{"compound": "ScMo5", "space_group": "Cmmm, no. 65", "method": "r2SCAN", "hyperbolic window width [eV]": 0.00, "average interband ε₂ between 800 and 2500 nm": 52}
{"compound": "C14H11Br2N3O2", "space_group": "P-1", "method": "r²SCAN+rVV10", "electron effective mass at 17° from the normal to the bc plane [m₀]": 18, "electron effective mass me* (17° off the b-axis) [m₀]": 30}
{"compound": "Co8Ir", "space_group": "I4/mmm, no. 139", "method": "r2SCAN", "avg. Bader vol. (Co) [Å3]": 10.7, "avg. Bader vol. (Ir) [Å3]": 16.7}
{"compound": "Nb2CrFe", "space_group": "P4/mmm", "method": "r²SCAN+SOC", "magnetocrystalline anisotropy coefficient [MJ/m³]": 0.33, "MCA energy [meV per magnetic atom]": 0.060, "anisotropy field Ba [T]": 3.4, "magnetic hardness parameter": 2.67, "upper bound on (BH)_max [kJ/m³]": 11, "spin magnetization [T]": 0.24}